{"compound": "ZrSiC2", "space_group": "P63mc", "system": "-1% biaxial strain in the (0001) plane", "method": "GLLB-SC", "mean electron mass [m_e]": 0.52}
{"compound": "La3Au3As4", "space_group": "I-43d", "method": "PBEsol", "mean electron mass [m_e]": 0.32}
{"compound": "ordered Ti0.5Zr0.5C", "space_group": "P63mc", "method": "LDA", "mean electron mass [m_e]": 0.28}
{"compound": "ordered Sn1.5Ge1.5N4", "space_group": "C2", "system": "-0.5% uniaxial strain along [100]", "method": "GLLB-SC", "mean electron mass [m_e]": 0.16}
{"compound": "ordered Mg0.5Zn0.5O", "space_group": "Pmn21", "system": "+2% uniaxial strain along [010]", "method": "PBE+D3(BJ)", "mean electron mass [m_e]": 0.28}
{"compound": "H", "space_group": "Cmmm", "system": "+2.25% shear strain between [010] and [100]", "method": "r2SCAN+D3(BJ)", "remark": "doubtful", "mean electron mass [m_e]": 0.78}
{"compound": "cadmium metastannate", "space_group": "R32", "system": "-3% biaxial strain in the (0001) plane", "method": "PBE+D3(BJ)", "remark": "doubtful: the gap is so narrow that the bands may be inverted", "mean electron mass [m_e]": 0.13}
{"compound": "Mg3Zn3Al4N8", "space_group": "C2", "method": "PBE", "mean electron mass [m_e]": 0.23}
{"compound": "Ga2Al2SbPAs2", "space_group": "Aem2", "method": "WC", "mean electron mass [m_e]": 0.14}
{"compound": "LaBi3O8", "space_group": "Cm", "method": "vdW-DF2", "mean electron mass [m_e]": 1.82}
{"compound": "ordered ZnS0.5Se0.5", "space_group": "P-4m2", "system": "-1.5% biaxial strain in the (110) plane", "method": "GLLB-SC", "mean electron mass [m_e]": 0.15}
{"compound": "AgSbCl4", "space_group": "P3m1", "method": "LDA", "mean electron mass [m_e]": 2.12}
{"compound": "W2Mo2S5Te3", "space_group": "Cm", "system": "-1.5% biaxial strain in the (010) plane", "method": "PBE+D3(BJ)", "remark": "doubtful", "mean electron mass [m_e]": 0.59}
{"compound": "Ga3P2As", "space_group": "Imm2", "system": "+2.4% uniaxial strain along [001], other dimensions held", "method": "r2SCAN", "mean electron mass [m_e]": 0.09}
{"compound": "InGa5Te6", "space_group": "Cm", "method": "PBE+D3(BJ)", "remark": "doubtful", "mean electron mass [m_e]": 0.25}
{"compound": "scandium tantalate", "space_group": "P-4m2", "system": "on the lattice of YTaO4", "method": "r2SCAN", "remark": "doubtful", "mean electron mass [m_e]": 0.73}
{"compound": "zinc-blende ZnS", "space_group": "F-43m", "system": "-1.2% biaxial strain in the (001) plane", "observed": "unstrained ZnS (cubic, F-43m): electron mass 0.34 m_e", "method": "revPBE", "mean electron mass [m_e]": 0.18}
{"compound": "YAl2BO6", "space_group": "R32", "method": "PBEsol", "mean electron mass [m_e]": 0.46}
{"compound": "W4Se5Te3", "space_group": "P3m1", "system": "-1.5% uniaxial strain along [1-100]", "method": "LDA", "remark": "doubtful", "mean electron mass [m_e]": 0.45}
{"compound": "In2AlGaO6", "space_group": "R3", "method": "LDA", "mean electron mass [m_e]": 0.23}
{"compound": "Al2AsSb", "space_group": "P3m1", "method": "PBEsol", "remark": "doubtful: the gap is so narrow that the bands may be inverted", "mean electron mass [m_e]": 0.10}
{"compound": "Ga3AlPAs3", "space_group": "Amm2", "system": "+1.6% uniaxial strain along [010]", "method": "LDA", "mean electron mass [m_e]": 0.06}
{"compound": "HgBiSe2S", "system": "sheet", "method": "PBEsol", "mean electron mass [m_e]": 0.38}
{"compound": "ordered AlSb0.75P0.25", "space_group": "P-43m", "system": "+1% uniaxial strain along [111]", "method": "PBEsol", "mean electron mass [m_e]": 0.20}
{"compound": "InGaAl2Sb4", "space_group": "Pmm2", "method": "PBEsol", "mean electron mass [m_e]": 0.12}
{"compound": "GeSiN2O", "space_group": "Cm", "system": "-3% uniaxial strain along [100]", "method": "PBE", "mean electron mass [m_e]": 0.45}
{"compound": "GeSi5C6", "space_group": "P3m1", "method": "r2SCAN+SOC", "mean electron mass [m_e]": 0.45}
{"compound": "zinc orthostannate", "space_group": "Pbam", "system": "-0.5% biaxial strain in the (001) plane", "observed": "unstrained Zn2SnO4 (Fd-3m): electron mass 0.23 m_e", "method": "r2SCAN", "mean electron mass [m_e]": 0.21}
{"compound": "ordered Sc0.5Al0.5N", "space_group": "C2/m", "system": "+3% shear strain between [010] and [100]", "method": "PBEsol", "mean electron mass [m_e]": 0.34}
{"compound": "HfGeSi2O8", "space_group": "Pm", "system": "-1.5% biaxial strain in the (010) plane", "method": "optB86b-vdW", "mean electron mass [m_e]": 0.61}
{"compound": "Mg2Cd4ZnSe7", "space_group": "R3m", "system": "+3% uniaxial strain along [0001], other dimensions held", "method": "PBEsol", "mean electron mass [m_e]": 0.09}
{"compound": "ordered Hf0.25Zr0.75O2", "space_group": "P-42m", "method": "AM05", "mean electron mass [m_e]": 0.79}